| Crystal | System | Theory | Remark | Result |
|---|---|---|---|---|
| Ga-doped, O-deficient tetragonal Hf0.5Zr0.5O2 (P42/nmc) with Ga on 6.25% of cation sites and compensating vacancies on 1.56% of O sites | clamped to the polar phase's (111) plane at -2% biaxial strain, in its own lowest orientation, one quasi-random Hf15Zr15Ga2O63 cell | r2SCAN+rVV10 | this method missed its lab check; the tetragonal cell is distorted, and is tetragonal only on average; the cell is held, and may deform if free | mean static permittivity (at fixed strain) 34.8; static permittivity normal to the film (at fixed strain, with its fourfold axis at about 55° to the film's normal) 39.9; lowest principal static permittivity (at fixed strain) 18.7; middle principal static permittivity (at fixed strain) 38.4; highest principal static permittivity (at fixed strain) 47.4 |
| the gas-phase reaction Ta(OtBu)5 + H2O → Ta(OH)(OtBu)4 + tBuOH | - | r2SCAN-D4//PBE0-D3(BJ) | not checked against measurements; the saddle lies below the separated products; the reactants first form a complex; the barrier from the reactants' complex may be much higher | activation enthalpy at 298 K (one step, from separated reactants) -30.8 kJ/mol |
| Sb-doped 4H-SiC (P6₃mc, 3.0×10²¹ cm⁻³, 6.25% of C sites substituted) | periodic array of neutral dopants, site beside 4 Si (hexagonal), at the undoped r2SCAN lattice, site symmetry 3m, no spin-orbit coupling | r2SCAN | not checked against measurements; another form is close in energy, and other methods may prefer it; the valence band edge is ill-defined | computed mean energy of the second-lowest majority-spin impurity band in the gap (above the valence band edge) 0.92 eV; computed bottom of the second-lowest majority-spin impurity band in the gap (above the valence band edge) -0.050 eV; computed top of the second-lowest majority-spin impurity band in the gap (above the valence band edge) 1.78 eV; filling of the second-lowest majority-spin impurity band in the gap 99 %; share on Sb of the second-lowest majority-spin impurity band in the gap 43 %; share on Sb's neighbors of the second-lowest majority-spin impurity band in the gap 20 % |
| pristine anatase TiO2(101) | etch step SOCl2(g) → Cl (on 1 Ti) + SOCl (on 1 O and 1 Ti) (SOCl2 breaking its S-Cl bond), 1.16 nm² cell | HSE06-D3(BJ)//r2SCAN+rVV10 | not checked against measurements | activation barrier (from the adsorbed state) 0.59 eV; transition-state energy (relative to the separated reactants) -0.34 eV; reverse barrier 1.10 eV; overall barrier (largest rise from any state to a later one) 0.59 eV |
| polar orthorhombic (Pca2_1) Hf0.5Zr0.5O2, Si on 3.12% of cation sites, uncompensated O vacancies on 3.12% of O sites | stress-free, one quasi-random Zr16Hf15SiO62 cell, single domain, axis 1 the long one and 3 along the polarization as counted from fluorite | HSE06 | not checked against measurements | piezoelectric constant e33 -1.13 C/m²; piezoelectric constant e31 -1.88 C/m²; piezoelectric constant e32 -1.74 C/m²; piezoelectric constant e15 -0.29 C/m²; piezoelectric constant e24 0.50 C/m² |
| As-doped Si (Fd-3m, 9.2×10²⁰ cm⁻³, 1.85 at.% substitutional As) | periodic array of neutral dopants, at the undoped r2SCAN lattice, no spin-orbit coupling | HSE06 on r2SCAN geometries | this method missed its lab check | optical effective mass (undoped host with as many electrons in rigid bands) 0.355 m_e; unscreened plasma energy (undoped host with as many electrons in rigid bands) 1.89 eV |
| near-surface O out-diffusion in Nb(110) | 1.6 O atoms/nm², from its most stable site 2.15 to 4.3 Å deep to that up to 2.15 Å deep | rev-vdW-DF2 | - | overall barrier (without zero-point energy) 1.51 eV; zero-point correction to the barrier -0.02 eV; rate prefactor (300 °C) 6.4e+12 s⁻¹ |
| amorphous indium gallium zinc oxide with an atomic ratio of In:Ga:Zn = 1:2:1 | O atom (bonded to 2 Ga and 1 Zn; 3.12 Å from the defect) at an O vacancy (charge +2; the missing O was bonded to 3 Ga; nearest metals Ga at 2.0 Å, Ga at 2.1 Å, Ga at 2.2 Å, Zn at 2.7 Å and Zn at 3.1 Å) | HSE06 on r2SCAN geometries | such values missed their lab check; a learned potential made the glass | quadrupole coupling C_Q of ¹⁷O 5.55 MHz |
| reaction MoI4(g) + 4/3 SiH3CH3(g) → Mo(s) + 4/3 SiI3CH3(g) + 2 H2(g) | - | r2SCAN+rVV10//rev-vdW-DF2 | this method missed its lab check, putting depositions too far uphill | electronic reaction energy -1.70 eV; reaction free energy with each gas at 1 bar (200 °C) -2.07 eV; reaction free energy with each gas at 1 bar (300 °C) -2.14 eV; reaction free energy with each gas at 1 bar (400 °C) -2.21 eV |
| amorphous SiO2 with 4.1 OH per nm² | MoO2Cl2 adsorbed on a full inhibitor layer of trimethoxy(phenyl)silane (bound by SiPh(OMe)3 + H* → SiC8H11O2* + CH4O; 2.1 per nm²), less one molecule per cell,, 1.45 nm² cell | r2SCAN+rVV10 | not checked against measurements; one patch of a glass that a learned potential made; the reference layer relaxed to a lower form; the slab has a lower form | molecular adsorption energy (negative if bound) -0.96 eV |
| InGaZnO4 (amorphous, low density, 5.53 g/cm³) | O atom (bonded to 3 Ga; 2.45 Å from the defect) at an O vacancy (charge +2; the missing O was bonded to 3 Ga and 1 Zn; nearest metals Ga at 2.1 Å, Zn at 2.3 Å, Ga at 2.4 Å, Ga at 2.4 Å and Ga at 3.1 Å) | HSE06 on r2SCAN geometries | such values missed their lab check; a learned potential made the glass | quadrupole coupling C_Q of ¹⁷O 5.93 MHz |
| gaseous Ir(MeCp)(cod)⁻ | doublet, anion of: (1,5-cyclooctadiene)(methylcyclopentadienyl)iridium | ωB97X-D3(BJ) | the ion is at best metastable | Hirshfeld charge on the Ir atom 0.18 e; Hirshfeld charge on the methylcyclopentadienyl ligand -0.54 e; Hirshfeld charge on the 1,5-cyclooctadiene ligand -0.64 e; Hirshfeld spin population on the Ir atom 0.57; Hirshfeld spin population on the methylcyclopentadienyl ligand 0.27; Hirshfeld spin population on the 1,5-cyclooctadiene ligand 0.17 |